DFT results

At the r2SCAN+rVV10 level, a (001)-oriented surface of YbNi4As2 (No. 136) (slab thickness = 9.2 Å) shows a N(E) within ~0.2 eV of E_F of 1.257 states/eV per atom.
According to PET-OMat-S (machine-learned potential), Cu2CdSiSe3Te (No. 8) has an incompressibility of 56 GPa.
According to r2SCAN, a (100)-oriented surface of SrMgGaGe2 (No. 119) (slab thickness = 6.5 Å) (remark: doubtful: it includes the strain energy of another functional's geometry) has a γ_surf of 0.82 J m-2.
At the PBEsol level, Pd2Ag7 (No. 162) (remark: doubtful) shows a N(E) within ~0.4 eV of E_F of 0.359 states/eV per atom.
At the r2SCAN level, the (010) surface of ZrTiGe2O8 (Cmm2) (9.8 Å film) shows a computed minimum direct energy gap of 1.661 eV.
According to HSE06, a neutral missing Si atom (v_Si) (next to 2 C) in GeSiC (No. 8) (cell size N_atoms = 36) has a N(E) within ~0.4 eV of E_F of 0.147 states/eV per atom.
At the r2SCAN level, a (010)-oriented surface of iridium monoboride (No. 62) (slab thickness = 5.7 Å) shows a computed band gap E_g of 0.00 eV.
According to PBEsol, a neutral missing O atom (v_O) (site 7 of 8) in CaLa3Fe4O12 (No. 6) (pure-element reservoirs, 40-atom supercell) (remark: doubtful) has an E_f of 3.56 eV.